Computed values

In4 Mg5 Pd4 [P-1, no. 2] / MS-B86bl / average DOS within approximately ±0.4 eV of the Fermi level 0.268 states/eV per atom
Hf1 N4 Sr1 Zr2 [R3m, no. 160], Mo on the Zr site (MoZr) (site 2 of 2), substituted fraction x = 1/8 / r²SCAN+SOC / average DOS within approximately ±0.4 eV of the Fermi level 0.213 states/eV per atom
C3 Nb1 Ta1 W2 [R3m, no. 160], neutral W on the Nb site (WNb), 28 atoms/cell / BEEF-vdW / average DOS within approximately ±0.4 eV of the Fermi level 0.464 states/eV per atom
Al4 Cu1 Rh3 [Pmmm, no. 47], neutral Rh on the Al site (RhAl) (next to 8 Rh), 32 atoms/cell / r²SCAN / average DOS within approximately ±0.4 eV of the Fermi level 0.427 states/eV per atom
C1 Si11 [P3m1, no. 156], B on the C site (BC), substituted fraction x = 1/4 / HSE / average DOS within approximately ±0.4 eV of the Fermi level 0.068 states/eV per atom
Mo15 Ta1 [Pm-3m, no. 221], neutral Mo vacancy (VMo) (site 1 of 4), 32 atoms/cell / HSE / average DOS within approximately ±0.4 eV of the Fermi level 0.486 states/eV per atom
In2 Mg6 Pt1 [P31m, no. 157], Ga on the In site (GaIn), substituted fraction x = 1/12 / mBEEF / average DOS within approximately ±0.4 eV of the Fermi level 0.352 states/eV per atom
Pt3 Sn4 [R-3m, no. 166], Pb on the Sn site (PbSn) (7-fold site), Pb doping level: 6.25% / r²SCAN / average DOS within approximately ±0.4 eV of the Fermi level 0.317 states/eV per atom